cuprite cuprous oxide, +3% uniaxial deformation along [111]; PET-MAD-S 1.6 (machine-learned potential); lowest optical phonon frequency at Γ (imaginary shown as negative) 59.71 cm-1
CrVO4 (chromium vanadate) in P-421m, no. 113, +2.4% equibiaxial strain in (100); DFT (PBE); electronic density of states near the Fermi level (within about 0.4 eV) 0.382 states/eV per atom; DOS spin polarization near EF 88.41 %; max. atomic spin moment ms 2.352 μB; total energy per atom referenced to zero strain 9.739 meV atom⁻¹; average in-plane stress (σxx + σyy)/2 (tensile > 0) 6.729 GPa [measured: unstrained CrVO4 (CrVO4 type, Cmcm): ordered moment = 2.1 μB (for Cr, neutron diffraction)]
TiReS4 in P-6m2, no. 187, at the lattice parameters of TiReSe4; DFT (PBE); calculated VBM–CBM gap 0.00 eV
Re (rhenium) in P63/mmc, no. 194, +3% uniaxial deformation along [0001]; PET-MAD-S 1.6 (machine-learned potential); average volume per atom 15.0 Å^3/atom
AgMgHBr2 in Pmmm, no. 47; GW (G₀W₀@PBE); calculated minimum vertical band gap 3.813 eV
MgCd4O5 in Cm, no. 8, +2% uniaxial deformation along [010]; PET-OMAD-S+D3(BJ) (machine-learned potential); total energy per atom referenced to zero strain 0.898 meV atom⁻¹; tension-positive uniaxial stress 0.921 GPa
GaAlSb2 in Pm, no. 6, +1.6% uniaxial deformation along [010]; HSE06@PBE; calculated minimum vertical band gap 0.946 eV
HfTiO4 (hafnium titanate) in P-4m2, no. 115; GW (G₀W₀@LDA); calculated VBM–CBM gap 3.99 eV [measured: HfTiO4 (orthorhombic, Pbcn): optical gap = 3.42 eV (film, annealed, indirect allowed transition, XPS Hf:Ti 0.38:0.62, optical absorption)]
Pb2SSe in P4/nmm, no. 129; r2SCAN+rVV10 (remark: without LO-TO splitting); maximum zone-center phonon frequency (no LO-TO splitting) 188 cm-1
SnCo3O4 in P3m1, no. 156; PET-OMat-S (machine-learned potential); lowest optical phonon frequency at Γ (imaginary shown as negative) -71.72 cm-1
LiGa2 in P6/mmm, no. 191; PET-MAD-S 1.6 (machine-learned potential); ΔEf -0.30 eV per atom
NbFe2Al in Fm-3m, no. 225, at the lattice parameters of VFe2Al; MACE-MPA-0 (machine-learned potential); bulk modulus K 367 GPa